Computed values

compound; symmetry; method; result
Cu3InSe4; I-42m, tetragonal; DFT (r2SCAN); "mean Bader basin volume (Cu) 14.7 Å³; mean Bader basin volume (In) 20.7 Å³; mean Bader basin volume (Se) 28.3 Å³"
Pt8Zn2Sb; C2/m, monoclinic; DFT (r2SCAN); "mean Bader basin volume (Pt) 17.0 Å³; mean Bader basin volume (Zn) 10.0 Å³; mean Bader basin volume (Sb) 15.0 Å³"
Ca2YMg9; R-3m; DFT (r2SCAN); "mean Bader basin volume (Ca) 17.8 Å³; mean Bader basin volume (Y) 25.0 Å³; mean Bader basin volume (Mg) 25.2 Å³"
Ti4FeCo; P4/mmm, tetragonal; DFT (r2SCAN); "mean Bader basin volume (Ti) 12.6 Å³; mean Bader basin volume (Fe) 17.8 Å³; mean Bader basin volume (Co) 18.0 Å³"
LaY2Pd; P4/mmm, tetragonal; DFT (r2SCAN); "mean Bader basin volume (La) 38.0 Å³; mean Bader basin volume (Y) 21.4 Å³; mean Bader basin volume (Pd) 31.9 Å³"
Eu2RhIrSn4; Amm2, orthorhombic; DFT (r2SCAN); "mean Bader basin volume (Eu) 20.2 Å³; mean Bader basin volume (Rh) 22.2 Å³; mean Bader basin volume (Ir) 25.2 Å³; mean Bader basin volume (Sn) 24.4 Å³"
Rb4Ta2S11; Pca21, orthorhombic; r2SCAN+rVV10; "mean Bader basin volume (Rb) 27.7 Å³; mean Bader basin volume (Ta) 12.0 Å³; mean Bader basin volume (S) 29.8 Å³"
Y2SiBr2; R-3m, rhombohedral; r2SCAN+rVV10; "mean Bader basin volume (Y) 16.0 Å³; mean Bader basin volume (Si) 34.2 Å³; mean Bader basin volume (Br) 38.0 Å³"
Sr2GaWO6; P21/c, monoclinic; r2SCAN+U; "mean Bader basin volume (Sr) 15.5 Å³; mean Bader basin volume (Ga) 6.7 Å³; mean Bader basin volume (W) 9.4 Å³; mean Bader basin volume (O) 12.4 Å³"
YScPd2; P4/mmm, tetragonal; DFT (r2SCAN); "mean Bader basin volume (Y) 14.7 Å³; mean Bader basin volume (Sc) 11.7 Å³; mean Bader basin volume (Pd) 26.2 Å³"
Ta2FePd; P4/mmm, tetragonal; DFT (r2SCAN); "mean Bader basin volume (Ta) 14.8 Å³; mean Bader basin volume (Fe) 13.2 Å³; mean Bader basin volume (Pd) 18.2 Å³"
corundum-type chromium sesquioxide; -; r2SCAN+U; "mean Bader basin volume (Cr) 7.7 Å³; mean Bader basin volume (O) 11.1 Å³"
Y3Si2S8Br; C2/c, monoclinic; DFT (r2SCAN); "mean Bader basin volume (Y) 14.9 Å³; mean Bader basin volume (Si) 5.3 Å³; mean Bader basin volume (S) 27.4 Å³; mean Bader basin volume (Br) 35.5 Å³"
Dy2Mn3Cu9P7; P-6, hexagonal; DFT (r2SCAN); "mean Bader basin volume (Dy) 15.4 Å³; mean Bader basin volume (Mn) 11.1 Å³; mean Bader basin volume (Cu) 11.7 Å³; mean Bader basin volume (P) 18.1 Å³"
LuBiO4; C2/c, monoclinic; DFT (r2SCAN); "mean Bader basin volume (Lu) 11.5 Å³; mean Bader basin volume (Bi) 13.1 Å³; mean Bader basin volume (O) 12.9 Å³"
Li6V2OF11; P1, triclinic; r2SCAN+U; "mean Bader basin volume (Li) 2.9 Å³; mean Bader basin volume (V) 7.2 Å³; mean Bader basin volume (O) 13.5 Å³; mean Bader basin volume (F) 13.6 Å³"
Bi2FeO6; P321, trigonal; r2SCAN+U; "mean Bader basin volume (Bi) 14.2 Å³; mean Bader basin volume (Fe) 7.4 Å³; mean Bader basin volume (O) 13.4 Å³"
C2H6N8O3; P-1, triclinic; r2SCAN+rVV10; "mean Bader basin volume (C) 4.8 Å³; mean Bader basin volume (H) 2.9 Å³; mean Bader basin volume (O) 15.5 Å³; mean Bader basin volume (N) 12.7 Å³"
SnIrSe4; C2/m, monoclinic; r2SCAN+rVV10; "mean Bader basin volume (Sn) 17.4 Å³; mean Bader basin volume (Ir) 17.1 Å³; mean Bader basin volume (Se) 26.2 Å³"
LiCd2InSe4; Cm, monoclinic; r2SCAN+rVV10; "mean Bader basin volume (Li) 3.8 Å³; mean Bader basin volume (Cd) 21.8 Å³; mean Bader basin volume (In) 21.3 Å³; mean Bader basin volume (Se) 37.1 Å³"
NbCoNi2; Amm2, orthorhombic; DFT (r2SCAN); "mean Bader basin volume (Nb) 12.3 Å³; mean Bader basin volume (Co) 11.8 Å³; mean Bader basin volume (Ni) 11.9 Å³"
Y5Rh2Te; I4/mcm, tetragonal; DFT (r2SCAN); "mean Bader basin volume (Y) 18.9 Å³; mean Bader basin volume (Rh) 33.2 Å³; mean Bader basin volume (Te) 41.3 Å³"
strontium metagermanate; C2/c, monoclinic; DFT (r2SCAN); "mean Bader basin volume (Sr) 16.9 Å³; mean Bader basin volume (Ge) 8.4 Å³; mean Bader basin volume (O) 16.7 Å³"
Na4Sc3NpS8; R-3m, rhombohedral; DFT (r2SCAN); "mean Bader basin volume (Na) 9.2 Å³; mean Bader basin volume (Sc) 10.4 Å³; mean Bader basin volume (Np) 19.8 Å³; mean Bader basin volume (S) 31.3 Å³"
MgCd3Cl8; R-3m, rhombohedral; r2SCAN+rVV10; "mean Bader basin volume (Mg) 5.6 Å³; mean Bader basin volume (Cd) 15.7 Å³; mean Bader basin volume (Cl) 29.4 Å³"
Mn3VO6; Cmc21, orthorhombic; r2SCAN+U; "mean Bader basin volume (Mn) 9.9 Å³; mean Bader basin volume (V) 7.2 Å³; mean Bader basin volume (O) 13.2 Å³"
C40 vanadium digermanide; P6422, hexagonal; DFT (r2SCAN); "mean Bader basin volume (V) 10.7 Å³; mean Bader basin volume (Ge) 16.3 Å³"
TiNb4V; P-1, triclinic; DFT (r2SCAN); "mean Bader basin volume (Ti) 12.3 Å³; mean Bader basin volume (Nb) 19.2 Å³; mean Bader basin volume (V) 14.5 Å³"
Na4NpTa3N8; R-3m; DFT (r2SCAN); "mean Bader basin volume (Na) 8.2 Å³; mean Bader basin volume (Np) 15.0 Å³; mean Bader basin volume (Ta) 10.2 Å³; mean Bader basin volume (N) 15.2 Å³"
NaYb2TaO6; Pmn21; DFT (r2SCAN); "mean Bader basin volume (Na) 8.7 Å³; mean Bader basin volume (Yb) 12.7 Å³; mean Bader basin volume (Ta) 9.0 Å³; mean Bader basin volume (O) 15.3 Å³"
Ba2LaTi3O9; Cmmm, orthorhombic; r2SCAN+U; "mean Bader basin volume (Ba) 20.4 Å³; mean Bader basin volume (La) 17.8 Å³; mean Bader basin volume (Ti) 7.0 Å³; mean Bader basin volume (O) 12.1 Å³"
LiSrSb; Pnma, orthorhombic; r2SCAN+rVV10; "mean Bader basin volume (Li) 4.1 Å³; mean Bader basin volume (Sr) 21.2 Å³; mean Bader basin volume (Sb) 56.2 Å³"